- Hf3Co2In3 [P-62m]: r2SCAN meta-GGA density of states at the Fermi energy 0.47 per eV per atom
- NiIr₂O₆ [P321]: r2SCAN+U density of states at the Fermi energy 0.45 per eV per atom
- V2Ir3Pt [Cmmm]: r2SCAN meta-GGA density of states at the Fermi energy 0.63 per eV per atom
- LiNi₂Sn [Fm3̄m]: r2SCAN meta-GGA density of states at the Fermi energy 0.57 per eV per atom
- Mn₂C [Pnnm]: r2SCAN meta-GGA density of states at the Fermi energy 0.45 per eV per atom
- Ti₈Mo₂Ir [C2/m]: r2SCAN meta-GGA density of states at the Fermi energy 0.99 per eV per atom
- LaPdBi₂ [P4/nmm]: r2SCAN+rVV10 density of states at the Fermi energy 0.67 per eV per atom
- Ag₂AuSn₂ [P1̄]: r2SCAN meta-GGA density of states at the Fermi energy 0.31 per eV per atom
- MnGa₂ [P4/mmm]: r2SCAN meta-GGA density of states at the Fermi energy 0.50 per eV per atom
- Mg₂HfRh₄Ga [P4/mmm]: r2SCAN meta-GGA density of states at the Fermi energy 0.21 per eV per atom
- Ti₃Rh [Pm3̄n]: r2SCAN meta-GGA density of states at the Fermi energy 0.96 per eV per atom
- NiCu₂Au₈ [C2/m]: r2SCAN meta-GGA density of states at the Fermi energy 0.37 per eV per atom
- Fe3PdAs8 [P2/m]: r2SCAN meta-GGA density of states at the Fermi energy 0.22 per eV per atom
- SrAg₂ZnAl [Imm2]: r2SCAN meta-GGA density of states at the Fermi energy 0.38 per eV per atom
- Rh₈GeSb₂ [Immm]: r2SCAN meta-GGA density of states at the Fermi energy 0.35 per eV per atom
- Cu3Ti8S16 [C2/m]: r2SCAN meta-GGA density of states at the Fermi energy 0.42 per eV per atom
- Ag₄Br₅F₂ [C2/m]: r2SCAN+rVV10 density of states at the Fermi energy 0.45 per eV per atom
- TiNiPdAu [I4̄m2]: r2SCAN meta-GGA density of states at the Fermi energy 0.37 per eV per atom
- Co2AuTe4 [Fd-3m]: r2SCAN meta-GGA density of states at the Fermi energy 0.32 per eV per atom
- Pd₂AgSn [Fm3̄m]: r2SCAN meta-GGA density of states at the Fermi energy 0.36 per eV per atom
- CoPt5 [C2/m]: r2SCAN meta-GGA density of states at the Fermi energy 0.83 per eV per atom
- MgNi [Pm3̄m]: r2SCAN meta-GGA density of states at the Fermi energy 0.31 per eV per atom
- ditantalum silicide [Pnma]: r2SCAN meta-GGA density of states at the Fermi energy 0.31 per eV per atom
- Ba₃Mg₂Ag₄Zn₂ [P3̄m1]: r2SCAN meta-GGA density of states at the Fermi energy 0.61 per eV per atom
- In₂TeCl [Pmmn]: r2SCAN+rVV10 density of states at the Fermi energy 0.23 per eV per atom
- Ca₅Mg₄ [I4/mmm]: r2SCAN meta-GGA density of states at the Fermi energy 0.65 per eV per atom
- Ni₇Sn₃ [C2/m]: r2SCAN meta-GGA density of states at the Fermi energy 0.52 per eV per atom
- BaCuSb₂ [Cmcm]: r2SCAN+rVV10 density of states at the Fermi energy 0.28 per eV per atom
- Ca₆AgIn₃ [P2₁/m]: r2SCAN meta-GGA density of states at the Fermi energy 0.35 per eV per atom
- SrPdSnSb [Cmcm]: r2SCAN+rVV10 density of states at the Fermi energy 0.45 per eV per atom
- BaMg2Pb2 [P4/nmm]: r2SCAN meta-GGA density of states at the Fermi energy 0.24 per eV per atom
- Sm₂Ru₃Si₅ [P4/mnc]: r2SCAN meta-GGA density of states at the Fermi energy 0.26 per eV per atom